PBEsol gives the (11-20) surface of Hf2S3 in R-3 (6.1 Å film) a surface energy of 1.02 J/m².

MS-PBEl gives a Rh2Cu2Zn3(0001) slab in No. 166 (6.0 Å thin film) a density of states within about 0.2 eV of the Fermi level of 0.735 states/eV per atom.

r2SCAN predicts that Se substituting for Br (6-fold site) in CsLi2BaBr5 in P4/mmm (1 in 20) has a substitution energy of 3.04 eV.

r2SCAN gives a neutral Hf-site vacancy (V(Hf)) in Sc2Hf2N3 in No. 2 (28 atoms per supercell, pure elements as reference) a formation energy of 3.40 eV.

PBEsol gives WIrCo2 in No. 40 a lattice constant a of 4.185 Å, a lattice constant b of 9.113 Å and a lattice constant c of 5.192 Å.

HISS+SOC predicts that HfTaGe in No. 129 has a density of states within about 0.2 eV of the Fermi level of 0.283 states/eV per atom.

HISS predicts that a (010) slab of Pt5In (t ≈ 12 Å, outermost Pt atoms replaced with Ag) (remark: doubtful) has a work function of 4.04 eV.

HISS predicts that a BaIrGa2(11-20) slab in No. 166 (12.8 Å thin film) has a computed band gap of 0.00 eV.

MS1 predicts that a neutral Ge-site vacancy (V(Ge)) (next to 3 Mo, 5 Si and 2 W) in WMo2Ge3Si3 in No. 8 (27-atom simulation cell) has a density of states within about 0.4 eV of the Fermi level of 0.380 states/eV per atom.

LDA gives a Cd dopant on an In site (Cd(In)) (site 2 of 4) in In4Al4P3As5 in No. 8 (substitution level 1/8) a computed widest gap near the Fermi level of 0.631 eV and a computed gap between filled and empty levels of 0.000 eV.

HISS predicts that neutral N at an interstitial site (N(i)) in Mg3La4Ag in No. 123 (32-atom simulation cell) has a density of states within about 0.4 eV of the Fermi level of 0.728 states/eV per atom.

BEEF-vdW gives a neutral Se-site vacancy (V(Se)) (site 2 of 2) in ZrSe2Br2 in No. 12 (30 atoms per supercell, pure elements as reference) a formation energy of 0.25 eV.